DFT results

[DFT (r2SCAN)] Hf2TiAuN in P4/mmm: quadrupole coupling size (Ti) = 48.3 MHz, highest NQR line (Ti) = 10.3 MHz, field gradient Vzz (N) = -0.97 ×10²¹ V/m², field gradient's asymmetry (N) = 0.05, quadrupole coupling size (N) = 0.478 MHz, highest NQR line (N) = 0.365 MHz